First-principles data

When Ga7PAs5Sb (space group R3m) is calculated with TPSS (remark: doubtful: it includes the strain energy of another functional's geometry), the E_f is -0.3 eV/atom.

When monoclinic PtCoFe2 (space group P2/m) is calculated with DFT (LDA) (remark: doubtful: it includes the strain energy of another functional's geometry), the E_f is 0.1 eV/atom.

We ran DFT (PBEsol) on monoclinic Pt2SnTiS8 (space group C2/m) (remark: doubtful: it includes the strain energy of another functional's geometry) and found that its E_f is -0.6 eV/atom.

When orthorhombic W3Ta (space group Ama2) is calculated with DFT (r2SCAN), the E_f is 0.1 eV/atom.

When rhombohedral Cd2SeTe (space group R3m) is calculated with revPBE, the E_f is -0.5 eV/atom.

We ran DFT (PBE) on tetragonal Al8VLu2 (space group P4/mmm) and found that its E_f is -0.3 eV/atom.

We ran SevenNet-0 (machine-learned potential) on Sc2InBN4 (space group P4/mmm) and found that its E_f is -0.6 eV/atom.

We ran r2SCAN+rVV10 on tetragonal zirconium dioxide (space group P42/nmc) (remark: doubtful: it includes the strain energy of another functional's geometry) and found that its E_f is -3.8 eV/atom. In the lab, ZrO2 (phase not stated) shows a formation enthalpy of -1097 kJ/mol (298 K).

When orthorhombic ReSSe (space group Imm2) is calculated with DFT (r2SCAN) (remark: doubtful: it includes the strain energy of another functional's geometry), the E_f is -0.3 eV/atom.

We ran DFT (PBEsol) on orthorhombic Al2CuRu (space group Amm2) and found that its E_f is -0.5 eV/atom.

When hexagonal NaK5Se3 (space group P-62m) is calculated with SevenNet-l3i5 (machine-learned potential), the E_f is -1.0 eV/atom.

When In3GaN2As2 (space group R3m) is calculated with vdW-DF-C09, the E_f is 0.0 eV/atom.